{"compound": "Ba5Ca2", "space_group": "C2/c, monoclinic", "method": "r2SCAN", "mean atomic volume [Å³/atom]": 59.2}